First-principles data

With r2SCAN ΔSCF on r2SCAN+rVV10 geometries, we obtain for a surface Ru atom (bonded to H, 6 Al and 4 Ru, and to Si of the adsorbate; 0.1 Å above the adsorbate-free surface's top heavy atom; one of 2 alike) beside reacted SiH3(NiPr2) (split into C6H15NSi (on Al and Ru) and 2 × H (on Ru)) on bare RuAl(110) (coverage 1.00 per nm²) (remark: its lab check passed, but had no case like this; other products may be lower) a Ru 3d5/2 chemical shift referenced to the substrate's own Ru 3d5/2 line of 0.28 eV, an initial-state component of the Ru 3d5/2 binding energy shift with respect to the substrate line of 0.23 eV and a Ru 3d5/2 final-state shift vs. the substrate line of 0.05 eV.